DFT results

GW (G0W0@r²SCAN) predicts that ZrSi2O6 (#162) has a computed energy gap of 6.09 eV.
HSE06 gives the Ni-Al compound Ni7Al (#139) ((100) in-plane biaxial strain of -0.75%) a computed energy gap of 0.00 eV.
r²SCAN predicts that magnesium iron oxide (MgFe2O3) (#12) (P = 4.5 GPa) (remark: not the ground state) has a computed energy gap of 0.45 eV.
HSE06 gives GeSi5C6 (#25) a computed energy gap of 2.18 eV.
rVV10 predicts that Zr2WC2 (R3m) has a computed energy gap of 0.00 eV.
HSE06 gives ordered Mg0.5Zn0.5S (#160) a computed energy gap of 3.66 eV.
evGW0@r²SCAN gives ordered Mg0.25Cd0.25Hg0.5Se (#121) a computed energy gap of 0.99 eV.
PBEsol+DMFT gives Mg2RhAl2In (C2/m) a computed energy gap of 0.00 eV.